DFT results

Within transition-state theory on r2SCAN+rVV10, HfCl4 adsorbed on a full inhibitor layer of butyltrihydroxysilane (bound by Si(nBu)(OH)3 → SiC4H11O3* + ½ H2; 5.1 per nm²), less one molecule per cell, on clean Ru(0001) surface (in-plane cell area 1.57 nm², pressure of the gas 10 Pa) (remark: not checked against measurements; it binds more strongly between the inhibitors; the reference layer relaxed to a lower form; with estimated vibrations) is found to have a log10 of the equilibrium fractional coverage by the intact molecule, ignoring reactions (250 °C) of -9.0.
Within transition-state theory on r2SCAN+rVV10, (cyclopentadienyl)tris(dimethylamido)hafnium adsorbed on SiO2(101) (α-cristobalite, NH2 coverage 4.9 nm⁻²) (in-plane cell area 1.63 nm², pressure of the gas 10 Pa) (remark: not checked against measurements; the slab has a lower form; the surface is metastable, as it has a lower form) is found to have a log10 of the equilibrium fractional coverage by the intact molecule, ignoring reactions (250 °C) of -7.1.
Within transition-state theory on rev-vdW-DF2//r2SCAN+rVV10, tetrakis(dimethylamido)hafnium adsorbed on bare β-Mo2N(001) (in-plane cell area 1.44 nm², pressure of the gas 10 Pa) (remark: not checked against measurements; its electronic state is in doubt; r2SCAN+rVV10's magnetism here may be an artefact; the slab has a lower form) is found to have a log10 of the equilibrium fractional coverage by the intact molecule, ignoring reactions (250 °C) of 0.0.
Tricarbonyl(trimethylenemethane)ruthenium adsorbed on a full inhibitor layer of methanesulfonic acid (bound by MeSO3H → CH3SO3* + ½ H2; 5.6 per nm²), less one molecule per cell, on TiN (100), bare (in-plane cell area 1.78 nm², pressure of the gas 10 Pa) was studied in transition-state theory on r2SCAN+rVV10 (remark: not checked against measurements; its electronic state is in doubt; with estimated vibrations), where its log10 of the equilibrium fractional coverage by the intact molecule, ignoring reactions (250 °C) equals -6.6.
Mo(CO)6 adsorbed on a full inhibitor layer of N,N-dimethylaniline (bound by PhNMe2 → C8H10N* + ½ H2; 2.0 per nm²), less one molecule per cell, on clean Mo(110) surface (in-plane cell area 1.54 nm², pressure of the gas 10 Pa) was studied in transition-state theory on optB88-vdW//r2SCAN+rVV10 (remark: not checked against measurements; the adsorbed molecule has taken so much charge that it has all but reacted; with estimated vibrations), where its log10 of the equilibrium fractional coverage by the intact molecule, ignoring reactions (250 °C) equals 0.0.
Bis(ethylcyclopentadienyl)ruthenium adsorbed on a full inhibitor layer of pyridine (bound by pyridine → C5H4N* + H*; 2.0 per nm²), less one molecule per cell, on amorphous MoO3 with 4.1 OH per nm² (a model of molybdenum's native oxide) (1.46 nm² cell, gas at 10 Pa) was studied in transition-state theory on rev-vdW-DF2//r2SCAN+rVV10 (remark: not checked against measurements; one patch of a glass that a learned potential made; with estimated vibrations), where its log10 of the equilibrium fractional coverage by the intact molecule, ignoring reactions (250 °C) equals -7.2.
Within transition-state theory on rev-vdW-DF2//r2SCAN+rVV10, MoO2Cl2 adsorbed on a full inhibitor layer of 3-hexyne (bound by hexyne + H* → C6H11*; 2.5 per nm²), less one molecule per cell, on a-HfO2 with a surface OH coverage of 6.7 per nm² (in-plane cell area 1.19 nm², pressure of the gas 10 Pa) (remark: not checked against measurements; one patch of a glass that a learned potential made; with estimated vibrations) is found to have a log10 of the equilibrium fractional coverage by the intact molecule, ignoring reactions (400 °C) of -8.5.
Within transition-state theory on optB88-vdW//r2SCAN+rVV10, bis(ethylcyclopentadienyl)ruthenium adsorbed on a full inhibitor layer of 1,2,4-triazole (bound by triazole → C2H2N3* + ½ H2; 5.4 per nm²), less one molecule per cell, on clean Cu(111) surface (in-plane cell area 1.48 nm², pressure of the gas 10 Pa) (remark: not checked against measurements; with estimated vibrations) is found to have a log10 of the equilibrium fractional coverage by the intact molecule, ignoring reactions (250 °C) of -6.1.
MoCl5 adsorbed on a full inhibitor layer of (dimethylamino)dimethyl(3,3,3-trifluoropropyl)silane (bound by SiMe2(C2H4CF3)(NMe2) → SiC6H13NF3* + CH3*; 1.3 per nm²), less one molecule per cell, on bare W(110) (1.48 nm² cell, gas at 10 Pa) was studied in transition-state theory on r2SCAN+rVV10 (remark: not checked against measurements; with estimated vibrations), where its log10 of the equilibrium fractional coverage by the intact molecule, ignoring reactions (400 °C) equals 0.0.
Tris(acetylacetonato)rhodium adsorbed on amorphous Si3N4, surface groups: 4.3 NH2/nm² + 4.3 NH/nm² (in-plane cell area 2.33 nm², pressure of the gas 10 Pa) was studied in transition-state theory on ωB97M-V//r2SCAN+rVV10 (remark: not checked against measurements; one patch of a glass that a learned potential made; the slab has a lower form), where its log10 of the equilibrium fractional coverage by the intact molecule, ignoring reactions (250 °C) equals -4.9.
Within transition-state theory on rev-vdW-DF2//r2SCAN+rVV10, MoO2Cl2 adsorbed on a full inhibitor layer of bis(dimethylamino)dimethylsilane (bound by SiMe2(NMe2)2 → SiC4H12N* + C2H6N*; 1.3 per nm²), less one molecule per cell, on bare cubic TaN(100), distorted (1.54 nm² cell, gas at 10 Pa) (remark: not checked against measurements; its electronic state is in doubt; the ideal slab's distortion is peculiar to this cell; with estimated vibrations) is found to have a log10 of the equilibrium fractional coverage by the intact molecule, ignoring reactions (400 °C) of 0.0.
Within transition-state theory on optB88-vdW//r2SCAN+rVV10, aniline adsorbed on bare CoSi2(111) slab with a Si-Co-Si top trilayer (in-plane cell area 1.10 nm², pressure of the gas 10 Pa) (remark: not checked against measurements) is found to have a log10 of the equilibrium fractional coverage by the intact molecule, ignoring reactions (250 °C) of -4.3.
Within transition-state theory on rev-vdW-DF2//r2SCAN+rVV10, H2 adsorbed on amorphous Al2O3 at an OH density of 7.2 nm⁻², with the O-Ru(C5H5)* product of RuCp2 + O-H* → O-Ru(C5H5)* + CpH (in-plane cell area 1.11 nm², pressure of the gas 10 Pa) (remark: not checked against measurements; a bond of the adsorbed molecule is much longer than in the gas; one patch of a glass that a learned potential made; the slab has a lower form) is found to have a log10 of the equilibrium fractional coverage by the intact molecule, ignoring reactions (250 °C) of -10.0.
Within transition-state theory on r2SCAN+rVV10, MoCl5 adsorbed on GaN(0001) slab in which three of every four top gallium atoms carry OH and the fourth carries H2O (in-plane cell area 1.05 nm², pressure of the gas 10 Pa) (remark: not checked against measurements; a lower, reacted state exists; includes a surface proton's move; the polar slab has an unscreened field; the slab has a lower form) is found to have a log10 of the equilibrium fractional coverage by the intact molecule, ignoring reactions (250 °C) of 0.0.